Simulation summary

With PBE0-D3(BJ), we obtain for the gas-phase reaction Sc(N(CH3)2)3 → ScH(N(CH3)2)2 + CH3NCH2 (remark: not checked against measurements) a molar reaction enthalpy at 298 K of 202.9 kJ/mol and an entropy of reaction at 298 K and 1 bar of 174 J/(mol K). Calculations on the gas-phase reaction BMe2(NHEt) → BMe2(NH2) + C2H4 with PBE0-D3(BJ) (remark: not checked against measurements) yield an enthalpy change of the reaction at 298 K of 83.6 kJ/mol and an entropy of reaction at 298 K and 1 bar of 145 J/(mol K). With r2SCAN-D4//PBE0-D3(BJ), we obtain for the gas-phase reaction Al(OtBu)3 + NH3 → Al(NH2)(OtBu)2 + tBuOH (remark: not checked against measurements) an enthalpy change of the reaction at 298 K of 51.3 kJ/mol. Calculations on the gas-phase formation of AlH(CH<sub>3</sub>)Cl and CH<sub>4</sub> from AlH(CH<sub>3</sub>)<sub>2</sub> and HCl by protonolysis with PW6B95-D3(BJ)//ωB97X-D3(BJ) yield a ΔH of reaction at 298 K of -173.0 kJ/mol. With r2SCAN+rVV10//PBE0-D3(BJ), we obtain for the gas-phase reaction AlCp → Al + Cp (remark: not checked against measurements) a molar reaction enthalpy at 298 K of 386.3 kJ/mol. Calculations on the gas-phase reaction cyclo[CH(CH(CH3)2)CH2CH2CH(CH3)CH2CH2] → cyclo[CH(CH3)CH2CH2CH(CHCH3)CH2CH2] + CH3 with ωB97M(2)//PBE0-D3(BJ) (remark: not checked against measurements) yield a molar reaction enthalpy at 298 K of 365.7 kJ/mol. Calculations on the reaction of ScCl<sub>3</sub> with SiH<sub>4</sub> to form Sc(SiH<sub>3</sub>)Cl<sub>2</sub> and HCl in the gas phase with ωB97M-V//ωB97X-D3(BJ) (remark: not checked against measurements) yield a ΔH of reaction at 298 K of 220.8 kJ/mol, a Gibbs free energy change for the reaction at 100 °C and 1 bar of 211.1 kJ/mol, a Gibbs free energy change for the reaction at 200 °C and 1 bar of 208.8 kJ/mol, a Gibbs free energy change for the reaction at 300 °C and 1 bar of 206.3 kJ/mol and a Gibbs free energy change for the reaction at 400 °C and 1 bar of 203.8 kJ/mol. Calculations on the gas-phase silylation SiH2Cl2 + SiH2Cl2 → SiH2ClSiHCl2 + HCl with PBE0-D3(BJ)//ωB97X-D3(BJ) (remark: not checked against measurements) yield a ΔH of reaction at 298 K of 88.2 kJ/mol. Calculations on the gas-phase reaction SiMe2(OMe)2 + HF → SiMe2F(OMe) + MeOH with ωB97M-V//PBE0-D3(BJ) (remark: not checked against measurements) yield an enthalpy change of the reaction at 298 K of -42.3 kJ/mol, a Gibbs energy change on reaction at 298 K and 1 bar of -51 kJ/mol, a Gibbs energy change on reaction at 500 K and 1 bar of -57 kJ/mol and a Gibbs energy change on reaction at 700 K and 1 bar of -63 kJ/mol. Calculations on the gas-phase oxidative addition Ni(PF3)3 + H2O → NiH(OH)(PF3)3 with PW6B95-D3(BJ)//ωB97X-D3(BJ) (remark: the same calculation in ωB97M-V missed its lab check on transition metals' reaction enthalpies; a species has a lower, rearranged form) yield a ΔH of reaction at 298 K of 81.0 kJ/mol. Calculations on the reaction of Si(CH<sub>3</sub>)<sub>4</sub> with SiH<sub>4</sub> to form CH<sub>3</sub>Si(CH<sub>3</sub>)<sub>2</sub>SiH<sub>3</sub> and CH<sub>4</sub> in the gas phase with PW6B95-D3(BJ)//ωB97X-D3(BJ) (remark: not checked against measurements) yield a ΔH of reaction at 298 K of -0.5 kJ/mol. Calculations on the gas-phase abstraction NbH3Cp2 + H → NbH2Cp2 + H2 with ωB97M-V//ωB97X-D3(BJ) (remark: this method missed its lab check on transition metals' reaction enthalpies) yield a ΔH of reaction at 298 K of -182.3 kJ/mol, a Gibbs free energy change for the reaction at 100 °C and 1 bar of -191.6 kJ/mol, a Gibbs free energy change for the reaction at 200 °C and 1 bar of -194.0 kJ/mol, a Gibbs free energy change for the reaction at 300 °C and 1 bar of -196.3 kJ/mol and a Gibbs free energy change for the reaction at 400 °C and 1 bar of -198.6 kJ/mol. With CCSD(T)//PBE0-D3(BJ), we obtain for the gas-phase reaction ZnCl(OiPr) → ZnHCl + Me2CO (remark: not checked against measurements) an enthalpy change of the reaction at 298 K of 82.5 kJ/mol. Calculations on the gas-phase reaction Zr(CH3)2Cp2 → Zr(CH2)Cp2 + CH4 with ωB97M-V//PBE0-D3(BJ) (remark: not checked against measurements) yield a molar reaction enthalpy at 298 K of 153.9 kJ/mol. With ωB97M(2)//PBE0-D3(BJ), we obtain for the gas-phase reaction NiI2 → NiI + I (remark: not checked against measurements; spin-orbit coupling is treated only roughly) a molar reaction enthalpy at 298 K of 221.6 kJ/mol. Calculations on the formation of Rh(SiH2Cl)(PF3)2 from RhCl(PF3)2 and SiH2 via gas-phase insertion with r2SCAN-D4//ωB97X-D3(BJ) (remark: the same calculation in ωB97M-V missed its lab check on transition metals' reaction enthalpies) yield a ΔH of reaction at 298 K of -303.6 kJ/mol.